Simulation summary

r2SCAN predicts that the Y-Mg-Cu compound Y3Mg2Cu7 in R-3m has a mean interband ε″ (800–2500 nm) of 43.
r2SCAN gives HoTc2 in P63/mmc a L* value of 83, an a* of 1, a b* value of 1 and a CIE 1976 a,b chroma of 2.
r²SCAN+rVV10 predicts that As2F12Pb in P-4m2 has a closest As–F contact distance of 1.69 Å and a closest Pb–F contact distance of 2.69 Å.
r2SCAN gives Al3Cu2NiScTi2 in Amm2 a closest Cu–Al contact distance of 2.39 Å, a closest Ni–Al contact distance of 2.43 Å, a closest Ti–Ni contact distance of 2.57 Å and a closest Sc–Ni contact distance of 2.69 Å.